## ordered Sc0.5Ga0.5N (Pmc2_1, No. 26)
r2SCAN+rVV10 results
density ρ: 4.67 g/cm^3
formation energy ΔE_cp relative to the most competing phases: 216 meV atom⁻¹
cohesive energy E_c: 5.48 eV/atom

## trigonal platinum dibismuthide (P31m, No. 157)
r2SCAN+rVV10 results
density ρ: 13.05 g/cm^3
formation energy ΔE_cp relative to the most competing phases: 51 meV atom⁻¹
cohesive energy E_c: 3.96 eV/atom
total DOS at the Fermi energy: 0.30 per eV per atom
observed: PtBi2 (pyrite, Pa-3): density = 13.526 g/cm³ (298 K)

## TiWSi (I4mm)
r2SCAN results
density ρ: 9.67 g/cm^3
cohesive energy E_c: 6.10 eV/atom
total DOS at the Fermi energy: 0.394 per eV per atom

## ErRe2SiC (Cmcm)
r2SCAN results
density ρ: 12.58 g/cm^3
formation energy ΔE_cp relative to the most competing phases: -16 meV atom⁻¹
total DOS at the Fermi energy: 0.42 per eV per atom

## Pt3Ba3Si (P-62m, No. 189)
r2SCAN results
density ρ: 7.72 g/cm^3
cohesive energy E_c: 4.71 eV/atom
total DOS at the Fermi energy: 0.369 per eV per atom

## Ca3In (Pm-3m)
PBEsol results
density ρ: 3.07 g/cm^3
total DOS at the Fermi energy: 1.82 per eV per atom

## AlAc3O6 (Cmc2_1, No. 36)
r2SCAN results
density ρ: 7.81 g/cm^3
formation energy ΔE_cp relative to the most competing phases: 25 meV atom⁻¹
cohesive energy E_c: 6.69 eV/atom

## SnCdNa2S4 (P2/m, No. 10)
r2SCAN+rVV10 results
density ρ: 4.05 g/cm^3
formation energy ΔE_cp relative to the most competing phases: 17 meV atom⁻¹
cohesive energy E_c: 3.39 eV/atom

## Li2PdH (R-3m)
r2SCAN results
density ρ: 4.65 g/cm^3
formation energy ΔE_cp relative to the most competing phases: 25 meV atom⁻¹
cohesive energy E_c: 2.81 eV/atom
total DOS at the Fermi energy: 0.14 per eV per atom

## Pd3KP4 (P6/mmm, No. 191)
r2SCAN results
density ρ: 4.53 g/cm^3
formation energy ΔE_cp relative to the most competing phases: 103 meV atom⁻¹
cohesive energy E_c: 3.78 eV/atom
total DOS at the Fermi energy: 0.35 per eV per atom

## PtY4Te3 (Pm-3m, No. 221)
r2SCAN+rVV10 results
density ρ: 6.98 g/cm^3
formation energy ΔE_cp relative to the most competing phases: 186 meV atom⁻¹
cohesive energy E_c: 5.25 eV/atom
total DOS at the Fermi energy: 0.72 per eV per atom

## SnO (tin monoxide) (Pmc2_1, No. 26)
optB86b-vdW results
density ρ: 5.88 g/cm^3
observed: SnO (cubic or tetragonal): density = 6.446 g/cm³